Task: estimate the r²SCAN result for a Ge-centred dangling bond with O₂Ge back-bonds near the interface of GeO<sub>2</sub> on Ge(001), model #2 (in the amorphous GeO<sub>2</sub>, 1.2 Å away from interface 1) (remark: one site in one model; shallow levels aren't counted).
Answer: thermodynamically stable charge state with the Fermi level at the Ge valence band maximum 1 e and equilibrium charge state at E<sub>F</sub> = E<sub>C</sub> in Ge -1 e